Simulation summary

[BEEF-vdW] Cd3Se2Te (I-4m2, no. 119): V/N = 32.7 A^3/atom
[PBEsol0] NaIrSe2 (R3m, no. 160), at the lattice parameters of NaIrS2: computed electronic band gap = 2.27 eV